First-principles data

At the mTASK level, C3H6S (space group P2_1/c) (under 3 GPa pressure) (remark: doubtful) shows a hole mass (harmonic mean over directions) of 2.515 m_e.